First-principles data

BEEF-vdW predicts that trigonal V3CrSe8 (vanadium chromium selenide) (space group #164) (remark: doubtful: it includes the strain energy of another functional's geometry) has an enthalpy of mixing ΔH_mix from the P-3m1 end members VSe2 and CrSe2 of 10.86 meV/atom.